First-principles data

When the band of the N-H stretch of hydrogen-bonded NH3 bonded to Ga (mixed with the N-H stretch of hydrogen-bonded NH2 bonded to Ga; the highest in wavenumber of 3 such; 3 modes per cell) on GaN(0001) covered by 3/4 ML NH$_{2}$ + 1/4 ML NH$_{3}$ at Ga atop sites (A$_{cell}$ = 1.0 nm²) is calculated with rev-vdW-DF2 (remark: not checked against measurements; the slab has an unscreened polarization field), the surface-normal component of the infrared intensity per cell is 0.5 km/mol. When the band of the Si-H stretch of SiH bonded to three Si (one mode per cell) at the reacting site before the step Si-H* + HfCl4 → Si-Cl* + HfHCl3 on H-passivated Si(100)-2×1 surface made up of H–Si–Si–H dimers (A$_{cell}$ = 1.2 nm²) is calculated with rev-vdW-DF2 (remark: not checked against measurements), the surface-normal component of the infrared intensity per cell is 17 km/mol. We ran GGA-PBEsol on the band of the torsion of OH bonded to Si (one mode per cell) at the reacting site after the step O-H* + O-Hf(C5H5)(NMe2)2* → (O)2Hf(C5H5)(NMe2)* + HNMe2 (earlier: HfCp(NMe2)3 binds at O-H and loses NMe2 as HNMe2) on a-SiO$_{2}$ terminated by OH at an areal density of 4.1 nm⁻² (A$_{cell}$ = 1.5 nm²) (remark: not checked against measurements; one small patch, and a learned potential made the glass; the product may have lower forms; rough, from few k-points) and found that its infrared band strength per cell, summed over the two in-plane axes is 31 km/mol. We ran r2SCAN+rVV10 on the band of the scissor of SiH2 bonded to two Si (mixed with the scissor of SiH2 bonded to Si; one mode per cell) at the reacting site after the step Si2H6(g) → Si2H5* + H* (at the two atoms of one dimer (bare Si and bare Si)) on clean Si0.75Ge0.25(001)-2×1 (A$_{cell}$ = 2.4 nm²) (remark: not checked against measurements; this method's intensities are noisy on Si and Ge, and weak ones by twofold or more; the product may have lower forms) and found that its surface-normal component of the infrared intensity per cell is 44 km/mol. We ran GGA-PBEsol on the band of the symmetric C-H stretch of CH3 bonded to Si (2 modes per cell) at the reacting site after the step N-H* + SiMe2(NMe2)2 → N-SiMe2(NMe2)* + HNMe2 on β-Si$_{3}$N$_{4}$(0001) with 6.0 NH$_{2}$/nm² and 6.0 NH/nm² (A$_{cell}$ = 1.5 nm²) (remark: not checked against measurements; the product may have lower forms; rough, from few k-points) and found that its infrared band strength per cell, summed over the two in-plane axes is 6.8 km/mol. When the band of the Mo-O stretch of O bonded to Mo (one mode per cell) at the reacting site after the step MoO2Cl2 → MoO2Cl* + Cl* on bare AlN(10-10) (A$_{cell}$ = 0.9 nm²) is calculated with GGA-PBEsol (remark: not checked against measurements; the product may have lower forms; rough, from few k-points), the infrared band strength per cell, summed over the two in-plane axes is 160 km/mol. We ran rev-vdW-DF2 on the band of the O-H stretch of OH bonded to two Al (the higher in wavenumber of 2 such; 3 modes per cell) at the reacting site after the step O-H* + O-HfCl3* → (O)2HfCl2* + HCl (earlier: HfCl4 binds at O-H and loses Cl as HCl) on hydroxylated (0001) surface of α-Al$_{2}$O$_{3}$ at a bridging OH coverage of 15.3 nm⁻² (A$_{cell}$ = 1.4 nm²) (remark: not checked against measurements; the product may have lower forms) and found that its surface-normal component of the infrared intensity per cell is 37 km/mol. When the band of the Mo-C stretch of C bonded to Mo and O (one mode per cell) at the reacting site after the step Mo(CO)6 → Mo(CO)5* + CO on hydroxylated m-HfO$_{2}$(-111) with 2.3 terminal and 2.3 bridging OH groups per nm² (A$_{cell}$ = 1.3 nm²) is calculated with r2SCAN+rVV10 (remark: not checked against measurements; the product may have lower forms), the surface-normal component of the infrared intensity per cell is 8.1 km/mol.